Within r2SCAN, the (12-1) LaGd₇Ga₈O₂₄ surface (Cm) is found to have a surface energy σ of 1.37 J/m2.
Within r2SCAN+rVV10, perovskite-type EuRh₃B is found to have a crystallographic density D_x of 10.56 g/cm^3, a decomposition energy (negative if stable) of 29 meV/atom, a cohesive energy of 5.77 eV per atom and a DOS(E_F) of 1.63 per eV per atom.
the (132) Ca₃Ag₂Ga₉ surface (Pmmn) was studied in r2SCAN, where its WF equals 3.88 eV.
Within CCSD(T) on pairs of molecules (with Hartree-Fock, MP2 and D4 for the rest), CO2 (Pa-3) is found to have a CCSD(T) lattice energy of 28.8 kJ mol⁻¹.
The (100) surface of Ti3AlN (Pm-3m) was studied in r2SCAN (remark: on the TiAl side of (100), next to Ti), where its activation barrier E_a for H₂O(ads) dissociation calculated with the r2SCAN functional equals 0.63 eV and its r2SCAN transition-state energy for H₂O dissociation equals -0.312 eV.
Within r2SCAN, O in an interstitial position in TaNbC (P3m1) is found to have an O binding energy (one added atom) of 2.85 eV, a volume change on inserting one O atom of 2.1 Å³ and a total magnetic moment of the cell with one extra O atom relative to the pristine cell of 0.00 Bohr magnetons.
MgBe₂N₂ (P-3m1) was studied in HSE06, where its computed minimum direct energy gap equals 6.60 eV.
Mg2Ag3 (I4/mmm) was studied in r2SCAN, where its mean atomic volume equals 17.8 Å3/atom.
ordered CdTe₀.₇₅Se₀.₂₅ (Pmm2) was studied in an optimally tuned hybrid (PBE-based, with a spin-orbit correction), where its computed energy difference ΔE_g between the smallest direct and fundamental band gaps using the optimally tuned (OT) hybrid equals 0.00 eV.
Cs₄MnF₆ (R-3c) was studied in r2SCANh, where its computed minimum direct energy gap equals 3.97 eV, its computed electronic band gap E_g with SOC included equals 3.97 eV, its crystallographic density D_x equals 4.65 g/cm^3 and its decomposition energy (negative if stable) equals 19 meV/atom.
SiTeS (P2₁/c) was studied in the RPA on parting layers (on PBEsol's orbitals, with r2SCAN+D4's spacing and relaxation), where its E_exf (RPA) equals 11.1 meV/Å^2.
Within r2SCAN, DyFe2SiC (Cmcm) is found to have a mean atomic volume of 13.5 Å3/atom.
CdZn11Ti24O60 (Imm2) was studied in r2SCAN, where its crystallographic density D_x equals 3.81 g/cm^3, its decomposition energy (negative if stable) equals 115 meV/atom and its cohesive energy equals 5.92 eV per atom.
Within r2SCAN, MnCo8 (I4/mmm) (face: (0 0 1)) is found to have a {001} Wulff area fraction of 9 %.
Sc3Fe8Al (P3m1) was studied in r2SCAN, where its shear modulus of elasticity equals 63 GPa and its E-modulus equals 160 GPa.
When Ag2ZnGeS4 (phase not stated) is measured, the band gap is 2.5 eV (powder). Within an optimally tuned hybrid with spin-orbit coupling, kesterite-type Ag₂ZnGeS₄ is found to have a computed energy gap of 2.49 eV.
Bi(N₃)₃ (P-1) was studied in r2SCAN+D4, where its bulk elastic modulus equals 22 GPa.
A neutral missing Pd atom in Cs₂Pd₃S₄ (Fmmm) was studied in r2SCAN+rVV10, where its net magnetic moment of the vacancy supercell relative to the pristine supercell equals 2 Bohr magnetons.
the (010) Ba₈Bi₄O₁₇ surface (Cm) was studied in r2SCAN+rVV10, where its surface energy σ equals 0.91 J/m2.
Within r2SCAN, Fe₂C (Pnnm) is found to have a bulk elastic modulus of 236 GPa.
the (001) Zr₃GeO₈ surface (I-42m) was studied in r2SCAN, where its adsorption energy of NH₃ at a cation site equals -1.18 eV.
ordered Hg₀.₂₅Cd₀.₇₅Te (P-43m) was studied in r2SCAN+rVV10, where its hydrogenic donor ionization energy E_D equals 5.0 meV, its donor Bohr radius equals 110.0 angstrom and its static dielectric constant for point-charge screening equals 13.2.
Cu₂GeTe₂S (Cc) was studied in r2SCAN, where its mean atomic volume equals 23.8 Å3/atom.
Within HSE06, Lu₇HfW₈O₃₂ (C2) (remark: the magnetic order is undecided) is found to have a maximum local magnetic moment of 0.55 Bohr magnetons, a magnetisation μ_0M of 0.10 T and a min(E_non-FM) − E_FM of -1 meV per magnetic atom.